Calculated properties

We ran r2SCAN+rVV10 on the reaction C2H5* + H* → C2H6(g) (recombinative desorption) at two bonded surface atoms (Ga-C2H5 and Sb-H) on otherwise adsorbate-free GaSb(110) surface (1.58 nm² cell) and found that its transition-state Bader charge of the reacting Sb atom is -0.21 e, its transition-state Bader charge of the reacting Ga atom is 0.58 e, its transition-state Bader charge of the reacting H atom is -0.12 e and its transition-state Bader charge of the reacting C atom is -0.31 e.